{"formula": "Al-site Si in the Σ5 (210)/[001] symmetric tilt GB of NiAl with the CsCl structure", "case": "GB solute coverage = 1.36 atoms nm⁻²", "xc": "r2SCAN + Landauer transport", "remark": "this method missed its lab check on pure metals' clean boundaries; may not be converged", "solute-induced increase in specific grain boundary resistance [fΩ m²]": 0.033, "specific resistance [fΩ m²]": 0.850, "average reflection probability R [%]": 46.4, "Landauer–Büttiker conductance per unit area [×10¹⁵ S/m²]": 0.5455}